Task: estimate the r2SCAN+rVV10 result for a Ga atom (bonded to 3 Cl, and to Rh of the surface) of intact adsorbed GaCl3 on bare Rh(111) (coverage 1.01 per nm²) (remark: at best metastable, as a reacted form is lower).
Answer: shortest Ga-Cl bond distance 2.14 Å, max. Ga-Cl bond distance 2.38 Å, Ga–Rh bond length to the surface 2.38 Å and vertical position with respect to the top non-H surface atom prior to adsorption 2.3 Å

Task: estimate the DFT (r2SCAN) result for a Zn atom (bonded to 4 O; 3.37 Å from the defect) at an O vacancy with one H 2.1 Å away (charge -1; as H on metal; the missing O was bonded to 1 Ga and 2 Zn; the metals nearest to the vacant site are Ga at 1.5 Å, Zn at 1.6 Å, Zn at 1.9 Å, Ga at 3.3 Å and Zn at 3.4 Å) in amorphous oxide with a metal composition of In:Ga:Zn = 1:1:4 (remark: not checked against measurements; a learned potential made the glass; it may ionize in a larger cell; metals trap two of the electrons, and in HSE06 such forms are almost never as stable as charge +1; without the cell's charged background, about 0.2 eV higher per unit of positive charge; with the core hole its sign may differ).
Answer: initial-state zinc 1s core-electron binding energy minus its mean value in the film without defects -0.10 eV and Zn 1s BE shift (initial state only, same atom, defective minus pristine) 0.00 eV

Q: What does G0W0@ωB97X-D3(BJ)//ωB97X-D3(BJ) give for gaseous GaMe(CF3) (name: methyl(trifluoromethyl)gallium) (remark: not checked against measurements)?
A: The negative of the energy of occupied level 13 relative to vacuum, counted from the highest, degenerate levels grouped is 19.4 eV, the negative of the energy of occupied level 14 relative to vacuum, counted from the highest, degenerate levels grouped is 22.7 eV, the negative of the energy of occupied level 15 relative to vacuum, counted from the highest, degenerate levels grouped is 22.7 eV, the negative of the energy of occupied level 16 relative to vacuum, counted from the highest, degenerate levels grouped is 26.8 eV, the negative of the energy of occupied level 17 relative to vacuum, counted from the highest, degenerate levels grouped is 37.4 eV and the negative of the energy of occupied level 18 relative to vacuum, counted from the highest, degenerate levels grouped is 39.9 eV.

Q: What does r2SCAN with HSE06 band edges give for a scandium atom occupying an aluminum lattice site (ScAl) in Al7BN8 [No. 8] (atomically ordered alloy, substitution at the 4b Wyckoff site, 4 neighbouring N atoms, average site–N distance 1.90 Å) (remark: a further charge may be stable)?
A: The highest stable charge state is 2 e.

Q: What does r2SCAN on HSE06 geometries give for a boron-on-nitrogen antisite defect (BN) in zinc-blende BN (charge +1, spin 1/2, about Cs symmetry, nucleus: B with 4 N at 1.55 to 1.59 Å, 3.85 Å from the atom with the most spin) (remark: the ground state is unsure)?
A: The boron-11 quadrupole coupling constant (QCC) is 0.53 MHz and the local spin population from Voronoi analysis is 0.015 electrons.

Task: estimate the r2SCAN+rVV10 on r2SCAN geometries result for an extra In atom in hydrogenated amorphous silicon carbonitride (SiCN:H) with 21% H (charge +1, Fermi level at mid-gap, mean over cells' lowest sites) (remark: not checked against measurements; the glass is a bond-switching model; the guest binds to a flaw of the glass in some cells; the glass settled further in some cells).
Answer: solution energy with respect to elemental bulk In 0.97 eV and incorporation energy relative to an isolated In atom -1.67 eV

Task: estimate the HSE06-D3(BJ)//r2SCAN+rVV10 result for the ligand transfer F* + HCl → Cl* + HF, which hands Cl to a top Ca atom (originally bonded to 7 F) on CaF2(111) (1.52 nm² cell) (remark: r2SCAN+rVV10 missed its lab check on barriers; a higher saddle may lie on the way).
Answer: Ea from the adsorbed state 0.09 eV, ETS − E_separated reactants -0.38 eV and backward barrier from the adsorbed product state 0.34 eV

Task: estimate the BEEF-vdW on rev-vdW-DF2 geometries result for an ordered monolayer of the silanetriol C8H20O3Si (O-H* + R-Si(OH)3 → O-Si(OH)2R* + H2O, R = octyl) on Si(111), with one OH on each top Si atom (remark: not checked against measurements; the silanes aren't cross-linked; a small difference, which magnifies errors).
Answer: reaction energy per additional molecule as coverage goes from 3.13 to 3.91 nm⁻² (negative if favourable) 0.0 eV

Q: What does HSE06 on r2SCAN+rVV10 geometries give for a bilayer of GaSe-type GaInS2 (S-Ga-In-S from the bottom) on HfSe2 in AbC BccB stacking (sites lettered from the bottom, anions in capitals, strained to a common lattice) (remark: not checked against measurements)?
A: The computed bandgap energy is 1.20 eV.

Q: What does ωB97M-V//ωB97X-D3(BJ) give for the gas-phase reaction Mo(cyclo[CH2CHCHCHCHCHCH])(CO)2 + Si(OH)(CH3)(OSiH3)2 → MoH(cyclo[CH2CHCHCHCHCHCH])(OSi(CH3)(OSiH3)2)(CO)2 (second reactant: a molecular model of a silanol beside a methyl; surface modeled: a low-k organosilicate) (remark: not checked against measurements; the path may end in a higher isomer of the product)?
A: The ΔH_rxn at 298 K is -89.0 kJ/mol, the reaction Gibbs free energy (T = 100 °C, p = 1 bar) is -8.4 kJ/mol, the reaction Gibbs free energy (T = 200 °C, p = 1 bar) is 14.3 kJ/mol, the reaction Gibbs free energy (T = 300 °C, p = 1 bar) is 36.9 kJ/mol and the reaction Gibbs free energy (T = 400 °C, p = 1 bar) is 59.6 kJ/mol.

Q: What does r2SCAN ΔSCF on HSE06 geometries give for an Al atom (bonded to 4 O at 1.74 to 1.84 Å; 2.8 Å from the defect's centre; 2.8 Å into the amorphous Al2O3 from the interface) at an O vacancy (charge +2; 4.3 Å into the amorphous Al2O3 from the interface) in a stack of Al2O3 on (001) silicon (remark: atoms' shifts narrowly missed their lab check; one small model of the interface; includes a wider rearrangement of the stack; an unsure alignment; the frozen core made Al's shifts 12% off in test molecules)?
A: The Al 2p XPS peak shift toward higher binding energy from the average position inside the amorphous Al2O3 before the defect is introduced is 0.36 eV.

Q: What does RPBE on r2SCAN geometries give for vacancy-mediated cadmium diffusion in titanium silicide (TiSi2) [No. 63] (replacing silicon, paired with a silicon vacancy, with a < c < b) (remark: the same calculation in r2SCAN missed its lab check)?
A: The activation energy for diffusion with a frozen-in vacancy concentration is 0.69 eV.

Q: What does DFT (r2SCAN) give for a magnesium atom occupying an indium lattice site (MgIn) in ZB InP (most stable configuration of each charge state)?
A: The defect relaxation volume in charge state -1 at EF = E_VBM is -3.2 Å³, the ΔV_rel (q = -1, EF = EC) is -16.9 Å³, the strain derivative of the defect formation energy, dE_f/dε, for biaxial tension in the (001) plane, q = -1, EF at the VBM is 12 meV/% and the strain coefficient of the formation energy for uniaxial stress along [110], tension positive, charge state q = -1, EF = VBM is 6 meV/%.

Q: What does HSE06 on r2SCAN geometries give for a Ga atom (bonded to 4 O at 1.82 to 1.95 Å) in a-In-Ga-O (cation ratio In:Ga = 3:1) (undefected host, quenched structure no. 7) (remark: such values missed their lab check; a learned potential made the glass)?
A: The gallium-71 quadrupolar coupling C_Q is 24.6 MHz.

Task: estimate the r2SCAN+rVV10 result for Ti-doped orthorhombic Pbcn Hf0.75Zr0.25O2 with 3.12% of cation sites doped (fully relaxed, single Hf23Zr8TiO64 SQS).
Answer: cell volume normalised by the number of cation sites 36.37 Å³

Q: What does HSE06 at r2SCAN's lattice give for Ta on Hf's site next to interstitial H in HfO2 [Pca21] (charge -2, C1 symmetry, local vibrational mode: the highest of 3)?
A: The harmonic wavenumber ν̃ is 1888 cm⁻¹.

Task: estimate the DFT (PBEsol) result for the Si adatom on Si/W-terminated C11b WSi2(103) (ideal cut) (remark: the same calculation in r2SCAN missed its lab check on pure metals' adatoms; this ideal face wouldn't be stable in equilibrium).
Answer: migration energy along [010] 0.40 eV, migration energy barrier Em along [010] with respect to the path's lowest metastable configuration 0.12 eV, barrier height for migration crosswise to [010] 0.91 eV and migration energy perpendicular to [010] referenced to the lowest metastable state on the path 0.88 eV

Q: What does PBEsol on HSE06 geometries give for Co on Al's site in wurtzite AlN [P63mc] (charge -2, spin 1, about C1 symmetry, nucleus: Al with 4 N at 1.81 to 1.92 Å, 3.02 Å from the atom with the most spin) (remark: the isotropic part lacks core polarization)?
A: The a_iso(²⁷Al) is 4.68 MHz and the b(²⁷Al) = (A∥ − A_iso)/2 is 0.65 MHz.

Task: estimate the hybrid DFT (HSE06) result for Ca on Ga's site in β-Ga2O3 [C2/m] (charge 0, spin 1/2, on the Ga site with 6 O at a mean 2.00 Å, about C1 symmetry, nucleus: O with 3 Ga at 1.84 to 1.97 Å, 2.81 Å from the atom with the most spin).
Answer: ¹⁷O principal hyperfine coupling constant (smallest in magnitude) -1.80 MHz, ¹⁷O HFC principal value Aii (second largest in magnitude) -2.06 MHz, largest-magnitude principal value of the ¹⁷O hyperfine tensor -32.5 MHz and core correction A1c to the ¹⁷O Fermi-contact hyperfine coupling 8.43 MHz

Task: estimate the DD-PBE0 on HSE06 geometries result for an iridium atom occupying an aluminum lattice site (IrAl) in α-Al2O3 (charge -1, spin 1/2, about C1 symmetry, nucleus: O with 4 Al at 1.85 to 2.01 Å, 4.75 Å from the atom with the most spin).
Answer: ¹⁷O isotropic hyperfine coupling constant -5.21 MHz, ¹⁷O anisotropic HFCC A_aniso (A∥ = A_iso + 2A_aniso) -0.96 MHz, electric quadrupole interaction constant eQV_zz/h of O-17 3.31 MHz and local spin population from Voronoi analysis 0.006 electrons

Q: What does HSE06 on r2SCAN geometries give for an In atom (bonded to 5 O at 2.05 to 2.26 Å) in amorphous In2O3 (defect-free, quenched sample 5) (remark: such values missed their lab check, which had only other elements; a learned potential made the glass)?
A: The ¹¹⁵In NQCC (C_Q) is 219 MHz.

Q: What does hybrid DFT (HSE06) give for P on Si's site in Si2N2O [Cmc21] (net spin 0 μB at charge -1 and 1 μB at charge -2) (remark: it has rearranged away from the named sites; one charge is never the lowest (negative U); from an extrapolated curve; such values missed their lab check)?
A: The Franck–Condon relaxation energy in charge state -2 after a vertical transition from charge state -1 is 1.98 eV and the SHR in charge state -2, from the geometry of charge state -1 is 67.

Task: estimate the r2SCAN on HSE06 geometries result for the aluminum–vacancy complex (AlMg–VMg) in magnesium oxide (MgO) [No. 225] (charge +1, spin 1, about C2v symmetry, nucleus: O with 6 Mg at 2.08 to 2.14 Å, 2.95 Å from the atom with the most spin, mean of 4 alike) (remark: in a test radical the isotropic part was over 25% off the all-electron value).
Answer: ¹⁷O isotropic hyperfine coupling constant -1.78 MHz and ¹⁷O anisotropic HFCC A_aniso (A∥ = A_iso + 2A_aniso) -2.87 MHz

Task: estimate the LAK ΔSCF on r2SCAN geometries result for the nearest metal to an H on metal at an O vacancy holding two H (charge +2) in amorphous oxide with a metal composition of In:Ga:Zn = 3:2:1 (remark: not checked against measurements; a learned potential made the glass).
Answer: Ga 2p binding energy shift scatter (1σ, 4 sites where the selected atom is Ga) 0.12 eV